DFT results

DFT (r2SCAN) run on SrAu3 in R-3m finished: enthalpy of formation = -0.58 eV/atom